Computed values

Formula; Symmetry; System; Theory; Remark; Specific surface energy [J/m^2]
InAl3As4; Cm; (010) surface, 6.1 Å film; PBEsol; -; 0.8
thortveitite-type Mg2As2O7; -; (110)-oriented surface, 15.5 Å film; PBE; doubtful: the cells may differ in a second way, such as a distortion that only some of them made, so their differences needn't come from the stated change; 0.4
AuGa2; No. 225; (111)-oriented surface, 3.6 Å film; PET-OMat-S (machine-learned potential); -; 0.4
RuNiSi2; No. 4; (100)-oriented surface, 9.1 Å film; r2SCAN; doubtful: it includes the strain energy of another functional's geometry; 2.6
WRuO4; No. 65; (100)-oriented surface, 13.6 Å film; PET-MAD-S 1.6 (machine-learned potential); -; 1.5
ordered InP0.4As0.6; No. 160; (11-20)-oriented surface, 6.5 Å film; PET-MAD-S 1.6 (machine-learned potential); -; 0.7
K2PdF4; No. 139; (001)-oriented surface, 12.8 Å film; PBEsol; doubtful; 0.2
hexagonal MnNiGe; P63/mmc; (11-20) surface, 6.1 Å film; SevenNet-0 (machine-learned potential); -; 1.3
hexagonal FeTe; P63/mmc; (11-20) surface, 8.0 Å film; r2SCAN; doubtful: it includes the strain energy of another functional's geometry; 0.7
HInO2; No. 31; (100)-oriented surface, 6.7 Å film; PBE; -; 1.0
Al2GaAs3; No. 156; (11-20)-oriented surface, 4.0 Å film; PBEsol; -; 0.6
Ru3Ga; No. 194; (0001)-oriented surface, 6.5 Å film; SevenNet-l3i5 (machine-learned potential); -; 2.0